[PBE] layered hexagonal AlN, uniaxial strain ε = +1.2% along [0001]: static dielectric constant ε0 = 149; vs experiment: unstrained AlN (phase not stated): static permittivity = 8.5 (ceramic, liquid-phase sintered)
[PBE] rhombohedral BaTiO3 (R3m): static dielectric constant ε0 = 31; vs experiment: static permittivity = 500 (trigonal, 173 to 203 K, approximate, below 1e8 Hz)
[PBEsol] SnSi4C5 (Imm2), +1% biaxial strain in the (001) plane (remark: doubtful): static dielectric constant ε0 = 11
[PBEsol] ferroelectric NaNO2: static dielectric constant ε0 = 5; vs experiment: static permittivity = 8 (single crystal, 300 K, largest value)